Calculated properties

r²SCAN+rVV10 gives the reaction Ge-Ge + H2S → Ge-SH + H-Ge of one molecule with one Ge-Ge bond in a-GeSe (at one 2.5 Å bond picked for a low product and as typical, with the attacked Ge bonded to 3 Se and 1 Ge, and the leaving Ge to 4 Ge at angles of 82°, 107° and 112° to the bond, at the transition state) (remark: a learned potential made the glass) a ν_imag (rest of the glass frozen) of 225 1/cm, a r(Ge_attacked···Ge_leaving) of 3.17 Å, a d(Ge–S) between the attacked atom and the S from the molecule of 2.32 Å, a distance d(S–H) between the molecule's S and the H being transferred of 1.38 Å and a distance between the leaving Ge and the transferred H of 2.31 Å. PBEsol (partly with r²SCAN force constants) + T-matrix and Boltzmann transport predicts that a substitutional vanadium impurity at the In site in zinc-blende indium monoarsenide (charge q = 0, 2S = 2) (remark: the same calculation in r2SCAN missed its lab check; leaves out scattering by the defect's spin or reorientation; the host's gap nearly or wholly closes in this functional) has a κph (T = 300 K, n_def = 1 × 10¹⁷ cm⁻³) of 20.8 W m-1 K-1, a kL (300 K, defect conc. 1e18 cm⁻³) of 20.7 W m-1 K-1, a phonon thermal conductivity at room temperature and a defect density of 1 × 10¹⁹ cm⁻³ of 19.7 W m-1 K-1, a phonon thermal conductivity at room temperature and a defect density of 1 × 10²⁰ cm⁻³ of 14.8 W m-1 K-1 and a lattice thermal conductivity (LTC) with 1 × 10^21 defects/cm^3 at room temperature of 7.35 W m-1 K-1. r²SCAN predicts that a pair made of a vacancy on the La sublattice and interstitial H (V_La–H_i) in hexagonal lanthanum sesquioxide in P-3m1 (charge -2, C1 but nearly Cs symmetry, local vibrational mode: the 3rd highest of 3, a bend or wag of H across its bond to O) (remark: may lie within the host's longitudinal optical band) has a proportion of the vibrational mode's kinetic energy localised on the hydrogen of the defect of 0.48, a mode kinetic energy fraction on the larger contributor of 2 nearby O atoms of 0.07, a squared amplitude of the normalized mass-weighted eigenvector on a nearby O atom (smaller value of 2 such atoms) of 0.06, a modal KE fraction (O neighbour, 0.97 Å from defect H) of 0.04 and a polar angle θ of the displacement relative to c (defect H) of 86 °. rev-vdW-DF2 predicts that a parallel bilayer of CdI2-type PbCl2 midway between AbC AbC and AbC BcA stacking (stacking order: bottom → top, anions: uppercase) (remark: not checked against measurements) has an E − E(AbC AbC) of 18.02 meV per unit cell and an interlayer gap Δz between the interfacial atomic planes of 2.912 Å. r²SCAN ΔSCF on HSE06 geometries gives a Zr atom (bonded to 6 O at 2.10 to 2.30 Å and 1 Cl at 2.42 Å; bonded to the added Cl; 1.7 Å into the orthorhombic Hf0.5Zr0.5O2 from the interface) at an O vacancy with added Cl (charge 0; spin moment 1 μB; 0.6 Å into the orthorhombic Hf0.5Zr0.5O2 from the interface) in a stack of orthorhombic Hf0.5Zr0.5O2(100) film on an amorphous SiO2 substrate (remark: atoms' shifts narrowly missed their lab check; one small model of the interface; the alloy is an ordered stand-in; the mean of any spin-split line) a Zr 3d XPS shift relative to the mean line of pristine orthorhombic Hf0.5Zr0.5O2 of -1.75 eV. harmonic transition-state theory on optB88-vdW//rev-vdW-DF2 gives the reaction Zr(CH3)2* → Zr(CH2)(CH3)* + H* on Si-terminated ZrSi2(021) (axes c < a < b) (remark: the same calculation in rev-vdW-DF2 missed its lab check on barriers) a log10 of the forward rate coefficient in s⁻¹ at 200 °C of 4.8, a log10 of the forward rate coefficient in s⁻¹ at 300 °C of 6.0, a log10 of the forward rate coefficient in s⁻¹ at 400 °C of 6.9 and a 300 °C reverse rate constant per site at unit coverages, log10(k/s⁻¹) of -0.2. optB88-vdW//rev-vdW-DF2 predicts that the reaction Al(dmap)I* → AlI* + dmap* on Al-terminated NiAl(100) (dmap: 1-dimethylamino-2-propoxide) (remark: this method puts whole depositions too far uphill) has a reaction energy at infinite separation of the adsorbed species of -0.20 eV. HSE06 (relaxed in HSE06) predicts that O_i in a-In-Ga-Zn-O (In:Ga:Zn = 3:1:1) (site whose q = 0 relaxed structure is a peroxide, cation distances 2.23 Å (In) and 2.26 Å (In) for one O, 2.08 Å (In) and 2.14 Å (Ga) for the other) (remark: a learned potential made the glass; not checked against measurements, and a related check on crystals missed; one site in one model; includes a lasting rearrangement of the glass) has an effective Hubbard correlation energy U of the defect of -1.13 eV. r²SCAN+rVV10 gives a short-circuited metal-insulator-metal stack (metal: Ta(110), insulator: wurtzite ZnO(0001)) (8 cation planes thick, bcc Ta strained to fit the film, single domain, planes counted from the interface that the polarization points away from) (remark: not checked against measurements; an electrode reconstructed; an interface reacted) an out-of-plane polar displacement of cations relative to anions in cation layer 1 of 1.82 Å, an out-of-plane polar displacement of cations relative to anions in cation layer 2 of 0.68 Å, an out-of-plane polar displacement of cations relative to anions in cation layer 3 of 0.66 Å, an out-of-plane polar displacement of cations relative to anions in cation layer 4 of 0.65 Å, an out-of-plane polar displacement of cations relative to anions in cation layer 5 of 0.64 Å and an out-of-plane polar displacement of cations relative to anions in cation layer 6 of 0.63 Å. HSE predicts that C on O's site with added H near the interface of amorphous SiO2 on amorphous InGaZnO4 (model 2) (1.7 angstroms inside the SiO2 (amorphous) from interface 1) (remark: one site in one model; the passivant doesn't stay bonded at the defect; this method missed its lab check) has a C-13 isotropic hyperfine constant (A_iso) on the maximum-spin atom, charge state +4 of 204.0 MHz. GGA-PBEsol predicts that randomly placed Mo atoms on Cu sites in Cu (copper) in Fm-3m (12.0 per 100 host sites, ferromagnetic initial configuration) (remark: relaxed without spin) has a mean absolute local magnetic moment of 0.00 Bohr magnetons and a maximum absolute atomic magnetic moment of 0.00 Bohr magnetons. r²SCAN on r²SCAN+rVV10 geometries gives HfS2 (P-3m1) with 5.56% of the S sites occupied by Br (1.7×10²¹ cm⁻³) (bulk layered compound, periodic impurities in the neutral charge state, lattice vectors from r2SCAN+rVV10 before doping, SOC off) (remark: not checked against measurements) a Fermi velocity relative to that of the undoped band, corrected for supercell zone folding of 0.95, a Fermi-surface spectral weight of the unfolded band of 96 %, a Br-projected weight of the band at EF of 0.7 % and a contribution of the replaced host atom to the band at the Fermi surface before doping of 1.4 %. r²SCAN on r²SCAN+rVV10 geometries gives reacted SiMe3Cl (split into C3H9Si (on O) and Cl (on Hf)) on bare amorphous HfO2 (coverage 0.84 per nm²) (remark: one small patch, and a learned potential made the glass; other products may be lower) a vacuum level (VL) shift due to the adsorbate, referenced to the adsorbate-free surface of -0.14 eV. LDA on r²SCAN+rVV10 geometries predicts that a shorted capacitor of wurtzite AlN (0001) between Ti-ended TiN(111) electrodes (8 cation planes thick, rock-salt TiN strained to fit the film, abrupt single-domain model, with 1 N added for each outermost cation at its top interface, polarized away from the top interface) (remark: the same calculation in HSE06 missed its lab check; an electrode reconstructed) has an electron injection barrier at the electrode from which the polarization points away of 3.49 eV, a Φn (P pointing toward the interface) of 2.33 eV, a p-type Schottky barrier with polarisation pointing away from the interface of 0.80 eV and a p-type SBH (polarization into the interface) of 1.96 eV. r²SCAN ΔSCF gives a Zn atom (neighbours O at 1.93, 1.99 and 2.00 Å; H at 1.65 Å; nearest metal Zn at 2.84 Å; 1.65 Å from the defect) at an O vacancy holding one H (charge -1; as H on metal; the missing O was bonded to 1 In, 1 Ga and 2 Zn; nearest metals Zn at 1.9 Å, Zn at 2.0 Å, Ga at 2.0 Å, In at 2.2 Å and Zn at 2.8 Å) in amorphous In-Ga-Zn-O (In:Ga:Zn = 1:3:6) (remark: not checked against measurements; a learned potential made the glass; it may ionize in a larger cell; metals trap two of the electrons, and in HSE06 such forms are almost never as stable as charge +1; without the cell's charged background, about 0.2 eV higher per unit of positive charge) a Zn 2p core-level shift (CLS) from the mean Zn binding energy in the pristine film of 0.24 eV. rev-vdW-DF2 on r²SCAN+rVV10 geometries gives the reaction Zn-O + HCl → Zn-Cl + H-O of one molecule with one Zn-O bond in amorphous InGaZnO4 (at one 2.05 Å bond picked for a low transition state, with the attacked Zn bonded to 4 O, and the leaving O to 2 Ga and 2 Zn at angles of 99°, 113° and 126° to the bond) (remark: the same calculation in r2SCAN+rVV10 missed its lab check on reaction energies; a learned potential made the glass; other bonds change too; the search is unsure in glasses with a metal; the molecule falls apart with no barrier) an E(product) − E(empty glass) − E(free molecule) of -0.14 eV. PBEsol at r²SCAN's lattice gives Si on Ga's site next to a vacancy of As in zinc-blende GaAs in F-43m (charge 0, Cs symmetry, local vibrational mode: the highest of 3) a harmonic mode frequency ω (64-site supercell, Brillouin zone sampled at one point) of 303 1/cm. a mean-field microkinetic model on optB88-vdW//rev-vdW-DF2 (worse than guessing on published processes) gives a three-step thermal ALD process for Mo2N with a Mo(C6H6)2 dose, a H2 dose and a NH3 dose, in that order, on Mo/N-terminated β-Mo2N(001) (doses: 10 Pa for 2 s then 100 Pa for 10 s then 100 Pa for 10 s, with 5 s purges) (remark: this model missed its lab check; the model lacks some of a nitride's states, so a lack of growth may be false; the model has no sink for the precursor's carbon, so any that stays limits growth; saturation is unsure, as dense layers rebuild the surface; no growth of Mo2N; that may be false, as this functional puts deposition too far uphill; the lack of growth may be false, as a ligand can't leave in the model) a net Mo atom uptake per ALD cycle at 100 °C of 0.00 atoms/nm² and a net N atom uptake per ALD cycle at 100 °C of 0.00 atoms/nm². HSE06-D3(BJ)//r²SCAN+rVV10 predicts that the etch step (*Si)SiBr3 + HF(g) → *SiH + SiBr3F(g) (HF breaking the last Si-Si back bond; once the site has reacted with 2 Br2) on Si(100)-(2×1), with one Br on each dimer atom (1.18 nm² cell) (remark: includes the strain of a crowded layer; its k-points omit Γ, so the gap may be too wide) has a calculated band gap of the thin slab before the reaction step, including surface states of 2.05 eV, a highest occupied orbital energy of the initial slab on the absolute vacuum scale of -6.45 eV and a lowest unoccupied orbital energy of the initial slab on the absolute vacuum scale of -4.41 eV. DD-r²SCAN gives a substitutional Na atom (Na_C) in C (carbon) in Fd-3m (total magnetization (μB): 2 for q = -1, 1 for q = -2) (remark: the spin is unsure; such values missed their lab check) a full width at half maximum of the emission band at 0 K for electron capture at charge -1 of 0.16 eV and an emission linewidth at 0 K for hole capture by the -2 charge state of 0.15 eV. ωB97M-V/SMD//B3LYP-D4 gives the aqueous cleavage of the Si-Ge bond of SiH(GeH3)(OH)-GeH3 (a cluster model of SiGe) by water (helped by H3PO4) (3 further explicit waters, etchant at 1 mol/L, direct path with no adduct) (remark: this method missed its lab check; the change with temperature is unreliable; ωB97M-V's barriers for Ge and SiGe are far above those from measured etch rates) a Gibbs free energy barrier at 80 °C (largest rise from the reactants or any preceding minimum) of 109.1 kJ/mol, a base-10 logarithm of the per-bond Eyring rate in s⁻¹ at 80 °C and an etchant concentration of 1 mol L⁻¹ of -3.3, a Gibbs free energy barrier at 160 °C (largest rise from the reactants or any preceding minimum) of 126.6 kJ/mol and a base-10 logarithm of the per-bond Eyring rate in s⁻¹ at 160 °C and an etchant concentration of 1 mol L⁻¹ of -2.3. LAK on r²SCAN geometries gives an In atom (bonded to 5 O; 3.33 Å from the defect) (the lower in coupling of 2 such) at an O vacancy holding two H (charge 0; as two H on metals; the missing O was bonded to 1 In and 3 Zn; nearest metals In at 2.0 Å, Zn at 2.1 Å, Zn at 2.1 Å, Zn at 2.3 Å and In at 3.3 Å) in amorphous In-Zn-O with In:Zn = 1:3 (remark: such values missed their lab check, which had only other elements; a learned potential made the glass) a ¹¹⁵In NQCC (C_Q) of 104 MHz. r²SCAN+rVV10//rev-vdW-DF2 predicts that *SiCl2I → *SiClI + *Cl on the Co/Si-terminated CoSi2(110) facet (remark: not checked against measurements) has a reaction energy at infinite separation of the adsorbed species of 0.05 eV. HSE predicts that a pair made of a substitutional B impurity at the Ga site and a substitutional Mn impurity at the Ga site (B_Ga–Mn_Ga) in wurtzite gallium mononitride (charge state -1, total spin 5/2, approximate point group C1) has a total spin-up minus spin-down population of the B atoms of 0.01 electrons, a total spin-up minus spin-down population of the Ga atoms of 0.10 electrons, a total spin-up minus spin-down population of the Mn atoms of 4.58 electrons and a total spin-up minus spin-down population of the N atoms of 0.31 electrons.